Computed values

transition-state theory on rev-vdW-DF2//r2SCAN+rVV10 (no better than guessing on published processes) predicts that the initial uptake of RuO4 with no inhibitor on Ge(100)-(2×1) surface with two H per dimer (one on each atom) versus an amorphous SiO$_2$ surface with 4.1 OH sites per nm² (at 10 Pa precursor) (remark: this method missed its lab check on sticking probabilities; first steps on ideal surfaces, not a film's selectivity; one patch of a glass that a learned potential made; the limits are for a further step that takes 1 s or no time; the slab has a lower form; this approach missed its lab check on selectivity) has a lower bound on log10 of the ratio of the uptake rate on H-terminated Ge to that on SiO$_2$ at 150 °C of 12.2, a lower bound on log10 of the ratio of the uptake rate on H-terminated Ge to that on SiO$_2$ at 250 °C of 10.5, a lower bound on log10 of the ratio of the uptake rate on H-terminated Ge to that on SiO$_2$ at 350 °C of 9.2, an upper limit on the base-10 logarithm of the ratio of precursor uptake rates on hydrogen-passivated germanium versus SiO$_2$ at 150 °C of 24.6, an upper limit on the base-10 logarithm of the ratio of precursor uptake rates on hydrogen-passivated germanium versus SiO$_2$ at 250 °C of 22.9 and an upper limit on the base-10 logarithm of the ratio of precursor uptake rates on hydrogen-passivated germanium versus SiO$_2$ at 350 °C of 21.5.